Crystal, Symmetry, Case, Method, Crystal volume V at T = 1500 K from ab initio MD [Å³/atom]
La₂N₄ThY, "P2/m, #10", "temperature: 1500, phases: crystal", DFT (r2SCAN), 18.04
MnTi2O6, P21/c, "temperature: 1500, phases: crystal", DFT (r2SCAN), 10.43